We ran r2SCAN molecular dynamics on the recoil ejection of Ga(OH) from the surface of rearranged form of amorphous InGaZnO4 with OH (16.61 eV center-of-mass recoil of Ga(OH) along the outward normal, with its Ga atom 2.48 Å below the highest atom and 3 Ga-O bonds to the substrate, cell area 1.16 nm², T = 0 K, one trajectory) (remark: may be off, as the trajectory didn't conserve energy well; a learned potential made the glass) and found that its instantaneous restoring force experienced by the Ga(OH) moiety at time 8.73 fs is 4.11 eV/Å, its instantaneous restoring force experienced by the Ga(OH) moiety at time 17.73 fs is 5.12 eV/Å, its instantaneous restoring force experienced by the Ga(OH) moiety at time 28.23 fs is 5.21 eV/Å, its instantaneous restoring force experienced by the Ga(OH) moiety at time 38.73 fs is 4.69 eV/Å, its instantaneous restoring force experienced by the Ga(OH) moiety at time 52.23 fs is 2.87 eV/Å and its instantaneous restoring force experienced by the Ga(OH) moiety at time 65.73 fs is 1.52 eV/Å.